Computed values

HSE06+D3 run on BTe (No. 42) finished: density = 5.520 g/cm3, mean distance to the closest neighbouring atom = 1.998 angstrom, lattice parameter a = 3.528 angstrom, length of lattice vector b = 15.47 angstrom, c lattice constant = 6.104 angstrom, mean distance d_avg of the 3 nearest atoms from the Te site = 2.285 angstrom